compound & symmetry & case & experiment & method & remark & result \\
\hline
ScInSe2O6F2 & Pm & - & - & DSH & - & calculated energy band gap 6.93 eV \\
Ca4PBiBr2 & P2/m & - & - & HSE06 & - & calculated energy band gap 1.31 eV \\
Hf3MoSi2 & Cmmm, #65 & - & - & PBEsol & without LO-TO splitting & ω_max(Γ) 335 cm⁻¹ \\
aluminum antimonide & P6_3/mmc, #194 & biaxially strained by -2% in the (0001) plane & - & LDA & doubtful & E_strained − E_unstrained 4.344 meV/atom \\
ordered Si0.5Ge0.125Sn0.375 & R3m, #160 & - & - & PBEsol & without LO-TO splitting & ω_max(Γ) 439 cm⁻¹ \\
AlB3P2Bi2 & Cmm2 & - & - & LAK & - & calculated energy band gap 0.00 eV \\
CaNiMnGe2 & I-4m2, #119 & - & - & r2SCAN & - & ρ 5.702 g/cm^3; mean NN distance 2.578 Å; unit-cell edge length a 4.082 Å; lattice parameter c 10.45 Å; average of the 4 shortest interatomic distances from the Ni site 2.433 Å \\
Sc2SnS4 & R-3m, #166 & in the unit cell of Sc2GeS4 & - & rVV10 & without LO-TO splitting & ω_max(Γ) 351 cm⁻¹ \\
pyrite-type titania & - & - & TiO2 (phase not stated): formation enthalpy -944.7 kJ/mol (298 K) & PBEsol & - & ΔE_f -2.92 eV per atom \\
PdAl & P213 & +1% biaxial strain in the (001) plane & - & MEAM (force field) & without LO-TO splitting & ω_max(Γ) 314 cm⁻¹ \\
BeZn4SeTe4 & Imm2, #44 & biaxially strained by +1.5% in the (100) plane & - & r2SCAN & - & average volume per atom 26.7 Å^3/atom \\
ordered Mg0.75Zn0.25O & C2/m, #12 & biaxially strained by +1.5% in the (100) plane & - & PBEsol & without LO-TO splitting & ω_max(Γ) 534 cm⁻¹ \\
NbPd2Al & P4/mmm, #123 & at 2 GPa & - & LDA & - & electronic DOS in a window of about ±0.2 eV centered on the Fermi energy 0.589 states/eV per atom; average v_F 4.730 10⁵ m/s \\
marcasite-type iron diselenide & - & biaxially strained by +3% in the (010) plane & unstrained FeSe2 (Pnnm): band gap 0.9 eV & HSE06 & - & calculated energy band gap 1.64 eV \\
CSi11 & P3m1, #156 & - & - & HSE06 & - & calculated energy band gap 0.00 eV \\
Zn2Cd3SSe4 & Imm2, #44 & biaxially strained by -0.75% in the (001) plane & - & PET-OMAD-S+D3(BJ) (machine-learned potential) & - & wavenumber of the lowest-lying optical phonon at the Brillouin zone centre (negative if imaginary) 32.97 cm⁻¹ \\